First-principles data

1. Al2 As5 Ga3 (R3m): PBE+D3(BJ) (remark: doubtful: it includes the strain energy of another functional's geometry) formation enthalpy -0.37 eV atom⁻¹
2. Al1 Ga3 O6 (Cm): r2SCAN (remark: doubtful: it includes the strain energy of another functional's geometry) formation enthalpy -2.33 eV atom⁻¹
3. N3 Nb2 (P-3m1): PBEsol formation enthalpy -0.96 eV atom⁻¹
4. Cs4HfZrIBr11 (Cm): PBE (remark: doubtful: it includes the strain energy of another functional's geometry) formation enthalpy -2.04 eV atom⁻¹
5. Ge2 Si4 Ta1 Ti2 (P2): PBE formation enthalpy -0.46 eV atom⁻¹
6. ReWS4 (Pm), sheet, 1 layer: SevenNet-l3i5 (machine-learned potential) (remark: doubtful: it includes the strain energy of another functional's geometry) formation enthalpy -0.64 eV atom⁻¹
7. Hf1 Se2 Si2 Zr1 (Imma): PET-OMAD-S+D3(BJ) (machine-learned potential) formation enthalpy -1.22 eV atom⁻¹
8. Co1 Cu5 Pt1 (Cm): PET-OMat-S (machine-learned potential) formation enthalpy 0.02 eV atom⁻¹
9. Se4 Sn1 Ta1 (P2/m): PBE+D3(BJ) formation enthalpy -0.54 eV atom⁻¹
10. Ge2 O6 Ti1 (C2): MACE-MPA-0 (machine-learned potential) formation enthalpy -2.26 eV atom⁻¹
11. Hf1 S8 Sn2 Ta1 (P2/m), 2D form, 1-layer-thick film: PET-OMat-S (machine-learned potential) (remark: doubtful: it includes the strain energy of another functional's geometry) formation enthalpy -0.81 eV atom⁻¹
12. zinc-blende ZnS (F-43m): PBEsol+D3 formation enthalpy -0.81 eV atom⁻¹; vs measured: formation enthalpy = -205.98 kJ/mol (sphalerite, 298.15 K)
13. Tl3Ga3Se5Te (Cm): PBE+D3(BJ) formation enthalpy -0.32 eV atom⁻¹
14. Cd1 S1 (P6₃/mmc): r2SCAN formation enthalpy -0.67 eV atom⁻¹; vs measured: Cd1 S1 (greenockite, P63mc): formation enthalpy = -161.9 kJ/mol (298.15 K)
15. Zn2SeTe (P3m1): LDA formation enthalpy -0.52 eV atom⁻¹
16. In2GaAsSb2 (Imm2): PBE formation enthalpy -0.15 eV atom⁻¹
17. Mo4 S1 Te7 (Pm): PBE+D3(BJ) formation enthalpy -0.30 eV atom⁻¹
18. Ge4 Si5 Sn1 (R3m): LDA formation enthalpy 0.06 eV atom⁻¹
19. As2 Ga4 N1 P1 (Pm): PBE formation enthalpy -0.18 eV atom⁻¹
20. Bi2 O6 Zn1 (Pmn2₁): BLYP (remark: doubtful: it includes the strain energy of another functional's geometry) formation enthalpy -0.74 eV atom⁻¹
21. Mn3 W1 (Fm-3m): SevenNet-0 (machine-learned potential) formation enthalpy -0.05 eV atom⁻¹
22. B2 N1 P1 (P3m1): PET-OMAD-S (machine-learned potential) formation enthalpy -0.35 eV atom⁻¹
23. C4 Nb1 Ta2 Ti1 (Cmmm): LDA formation enthalpy -0.76 eV atom⁻¹
24. Bi1 Ge1 Te2 (R-3m): BLYP (remark: doubtful: it includes the strain energy of another functional's geometry) formation enthalpy 0.14 eV atom⁻¹